Simulation summary

W2V2S5Se3 (P3m1); PBE+D3(BJ); formation energy -0.85 eV/atom
WP (P63mc); r²SCAN; formation energy 0.15 eV/atom
B4Sb2AsP (P-42m); PET-MAD-S 1.6 (machine-learned potential); formation energy 0.10 eV/atom
MnZnCr4O8 (I-4m2); PBE+U; formation energy -2.30 eV/atom
Ga4SeS3 (Pm); PET-MAD-S 1.6 (machine-learned potential) (remark: doubtful: it relaxed to a cell whose proportions differ from the given one's by over 8%); formation energy -0.68 eV/atom
Cd5Hg2SeTe6 (Imm2); r2SCAN+D4 (remark: doubtful: it includes the strain energy of another functional's geometry); formation energy -0.46 eV/atom
ScAl2BN4 (Pm); PET-OMat-S (machine-learned potential); formation energy -1.13 eV/atom
Sb6SeTe8 (Cm); PBE+D3(BJ); formation energy -0.14 eV/atom
HfTa2Nb2C5 (R-3m); GGA-PBE; formation energy -0.72 eV/atom
Ge3N4 (I-43d); PET-MAD-S 1.6 (machine-learned potential); formation energy -0.13 eV/atom [expt.: Ge3N4 (phase not stated): formation enthalpy -65.3 kJ/mol (298 K)]
SnPbO2 (Cm); rev-vdW-DF2; formation energy -1.28 eV/atom
Cs2RbGe3I9 (P-3m1); LDA; formation energy -1.15 eV/atom
NbSiAs (P4/nmm); PET-OMAD-S (machine-learned potential); formation energy -0.67 eV/atom
LiBeAs (P4/nmm); AM05 (remark: doubtful: it includes the strain energy of another functional's geometry); formation energy -0.47 eV/atom
Pt2NiPdGe2Si2 (Pm); GGA-PBEsol; formation energy -0.56 eV/atom
fluorite-type Al2Au; GGA-PBEsol; formation energy -0.46 eV/atom [expt.: formation enthalpy -30.2 kcal/mol (298 K)]
In3GaSe4 (P3m1); PBE+D3(BJ); formation energy -0.49 eV/atom
delta-WN (P-6m2); LDA; formation energy -0.49 eV/atom [expt.: formation enthalpy -24.5 kJ/mol (δ, WC-type, 298 K)]
MoFeCo3Cu3 (P-4m2); GGA-PBE (remark: doubtful: it includes the strain energy of another functional's geometry); formation energy 0.19 eV/atom
cubic ZrO2; LDA; formation energy -3.87 eV/atom [expt.: ZrO2 (phase not stated): formation enthalpy -1097.5 kJ/mol (298 K)]
InGa3Te4 (P3m1); PBE+D3 (remark: doubtful: it includes the strain energy of another functional's geometry); formation energy -0.35 eV/atom
Ge3S4Se2 (P-3m1); PET-OMAD-S (machine-learned potential) (remark: doubtful: it includes the strain energy of another functional's geometry); formation energy -0.21 eV/atom
CuGaTi2Se6 (P4/mmm); r²SCAN (remark: doubtful: it includes the strain energy of another functional's geometry); formation energy -0.30 eV/atom
GaAl4Sb5 (R3m); GGA-PBEsol; formation energy -0.12 eV/atom
IrRu3 (R-3m); GGA-PBEsol (remark: doubtful: it includes the strain energy of another functional's geometry); formation energy 0.07 eV/atom
Co3NiSn2 (Amm2); GGA-PBEsol; formation energy 0.05 eV/atom
TaCu (P-6m2); MACE-MPA-0 (machine-learned potential); formation energy 0.28 eV/atom
TiMoC2 (Pmm2); GGA-PBE (remark: doubtful: it includes the strain energy of another functional's geometry); formation energy -0.13 eV/atom
Pd3Au3Sn2 (R-3m); GGA-PBE; formation energy -0.25 eV/atom
MnFePtCo5 (Pmmm); GGA-PBEsol; formation energy 0.01 eV/atom
Re2Se3Te (P3m1); PET-OMat-S (machine-learned potential) (remark: doubtful: it includes the strain energy of another functional's geometry); formation energy -0.02 eV/atom
FeCoSn2 (P2/m); GGA-PBE; formation energy -0.03 eV/atom